Computed values

* VSnO₂ (space group R3̄m): r2SCAN+rVV10 average DOS within approximately ±0.4 eV of the Fermi level 0.444 states/eV per atom, spin polarisation near the Fermi level 74.07 %, maximum spin magnetic moment on a single atom 1.657 μB
* Pd₂AgTe₄ (space group I4₁/amd), Se incorporated on the Te sublattice (SeTe), 1 in 16: HSE06 average DOS within approximately ±0.4 eV of the Fermi level 0.446 states/eV per atom
* Zr₇C₃N₄ (space group Cm), P incorporated on the N sublattice (PN) (site 2 of 4), 1 in 12: r2SCAN average DOS within approximately ±0.4 eV of the Fermi level 0.242 states/eV per atom
* Ti2Si3 (space group P63/mmc): AM05 average DOS within approximately ±0.4 eV of the Fermi level 0.563 states/eV per atom